First-principles data

PET-OMat-S (machine-learned potential) predicts that orthorhombic PtCu₃Ag₃ in Cmcm, orthorhombic (-0.5% (100) biaxial strain) has an energy difference ΔE with respect to the unstrained lattice of 0.300 meV/atom and a half-trace of the in-plane stress tensor (compression negative) of -0.661 GPa.

SevenNet-0 (machine-learned potential) gives monoclinic Ag₅Cr in C2/m, monoclinic a K_0 of 89 GPa.